DFT results

r2SCAN meta-GGA predicts that HfTiWGa4 (No. 119) has a mean atomic volume of 16.0 Å3/atom.

r2SCAN meta-GGA predicts that LiPa3O8 (Pm-3m) has a crystallographic density D_x of 9.13 g/cm³, a decomposition energy (negative if stable) of -30 meV atom⁻¹ and a cohesive energy (E_coh) of 7.32 eV/atom.